Calculated properties

r²SCAN gives diffusion of magnesium along the Σ3 (112)[1-10] symmetrical tilt grain boundary in face-centered cubic aluminum (remark: this method missed its lab check) an energy difference between substitutional Mg and the most stable state of Mg there of 0.00 eV, an E(Mg_Al + V_Al pair) − E(most stable Mg state there) of 0.50 eV and a relative energy of the Mg interstitial or interstitialcy, referenced to the most stable Mg state there of 0.81 eV. RPBE gives Mg diffusion along the Σ3 (111)[1-10] symmetric tilt grain boundary in bcc Mo (remark: the same calculation in r2SCAN missed its lab check) an energy difference between substitutional Mg and the most stable state of Mg there of 0.00 eV, an E(Mg_Mo + V_Mo pair) − E(most stable Mg state there) of 0.93 eV and a relative energy of the Mg interstitial or interstitialcy, referenced to the most stable Mg state there of 0.98 eV. PBEsol predicts that magnesium grain boundary diffusion in fcc copper at the Σ9 (221)[1-10] symmetric tilt GB (remark: the same calculation in r2SCAN missed its lab check) has an energy difference between substitutional Mg and the most stable state of Mg there of 0.00 eV, an E(Mg_Cu + V_Cu pair) − E(most stable Mg state there) of 0.04 eV and a relative energy of the Mg interstitial or interstitialcy, referenced to the most stable Mg state there of 0.86 eV.